Calculated properties

Q: What does DFT-PBEsol give for ZrIn (Cmcm, orthorhombic)?
A: The crystallographic density Dx is 7.78 g/cc, the energy relative to the most stable decomposition products is 92 meV/atom and the density of states at the Fermi energy is 0.72 per eV per atom.

Q: What does DFT-r2SCAN give for Sr10O(PO4)6 (P-6)?
A: The crystallographic density Dx is 4.02 g/cc, the energy relative to the most stable decomposition products is 16 meV/atom and the atomization energy per atom is 5.80 eV atom⁻¹.

Q: What does DFT-r2SCAN give for Sc₂Si₃S (Cmcm, orthorhombic)?
A: The ΔHf is -0.88 eV atom⁻¹.

Q: What does DFT-r2SCAN give for wurtzite boron antimonide?
A: The crystallographic density Dx is 6.10 g/cc, the energy relative to the most stable decomposition products is 310 meV/atom and the atomization energy per atom is 4.06 eV atom⁻¹.